DFT results

The point defect F_C in C (carbon) (No. 227) (net charge: -1, unpaired electrons: 2, free-carrier scattering omitted) was studied in PBEsol (partly with r2SCAN force constants) + T-matrix and Boltzmann transport (remark: the same calculation in r2SCAN missed its lab check on dopants that give free carriers; leaves out scattering by the defect's spin or reorientation; from a small supercell, whose images affect the defect strongly), where its critical defect concentration for a 10% drop in κL at 300 K equals 1.7e+18 cm^-3 and its critical defect concentration for a 50% drop in κL at 300 K equals 2.4e+19 cm^-3.
Within CCSD(T)//ωB97X-D3(BJ), Cl-atom loss on electron ionization of gaseous ZnClBr (products: ZnBr⁺ + Cl + 2 e⁻) (remark: not checked against measurements) is found to have a thermodynamic threshold (T = 0 K) of 13.08 eV.